Calculated properties

crystal	symmetry	theory	result
SrGa₂TiO₆	No. 15	r²SCAN	effective electron mass at 17° to the [10−1] direction 1.3 mₑ; effective electron mass at 5° to the [101] direction 1.7 mₑ; electron effective mass along b 2.6 mₑ
YAg₂F₆	No. 12	r²SCAN	m_n* at 2° to the bc-plane normal 7.3 mₑ
Ra₂PtH₄	No. 139	r²SCAN	electron mass m* in the basal (ab) plane 0.43 mₑ; c-axis electron effective mass 1.3 mₑ
AsS	No. 19	r²SCAN+rVV10	electron effective mass along a 0.47 mₑ; c-axis electron effective mass 1.4 mₑ; electron effective mass along b 3.9 mₑ
La2FeGeO6	P-1	r²SCAN+U	electron mass 12° off the c-axis 7.8 mₑ; electron effective mass at 6° from the normal to the ac plane 9.7 mₑ; m_n* at 17° to the bc-plane normal 11 mₑ
Na₅V₂N₅	No. 12	r²SCAN	electron effective mass along b 1.6 mₑ; electron mass 5° off the c-axis 7.3 mₑ; m_n* at 5° to the bc-plane normal 17 mₑ
Li3ErSc2Se6	C2/m	r²SCAN	electron effective mass along b 0.50 mₑ; electron effective mass m_e* at 7° from a 0.54 mₑ; electron effective mass in a direction tilted 7 degrees from the perpendicular to the ab plane 0.79 mₑ
LiZnAcF₆	No. 149	r²SCAN	electron mass m* in the basal (ab) plane 0.52 mₑ; c-axis electron effective mass 0.51 mₑ
Tl3Y2NpTe6	C2/m	r²SCAN+rVV10	electron effective mass along a 0.38 mₑ; electron effective mass along b 0.40 mₑ; electron effective mass perpendicular to the ab plane 41 mₑ
CsBaCrO4	P21/m	r²SCAN+U	electron effective mass along b 3.5 mₑ; effective electron mass at 5° to the [10−1] direction 5.9 mₑ; effective electron mass at 9° to the [101] direction 8.4 mₑ
Ba3LaRhO6	R-3c	r²SCAN	electron mass m* in the basal (ab) plane 3.2 mₑ; c-axis electron effective mass 1.2 mₑ
LaBiS₃	No. 11	r²SCAN+rVV10	electron effective mass along b 0.61 mₑ; m_n* at 27° to the bc-plane normal 1.5 mₑ; effective electron mass at 3° to the [10−1] direction 2.8 mₑ
Hg₃PuTe₂F₆	No. 12	r²SCAN+rVV10	c-axis electron effective mass 28 mₑ
TlHoGeBr₆	No. 149	r²SCAN+rVV10	electron mass m* in the basal (ab) plane 1.4 mₑ; c-axis electron effective mass 0.87 mₑ
Fr₃WH₇	No. 42	r²SCAN	c-axis electron effective mass 0.76 mₑ; electron effective mass along b 0.84 mₑ; electron effective mass along a 1.1 mₑ
KNaWCl₆	No. 163	r²SCAN+U+rVV10	electron mass m* in the basal (ab) plane 3.1 mₑ; c-axis electron effective mass 3.0 mₑ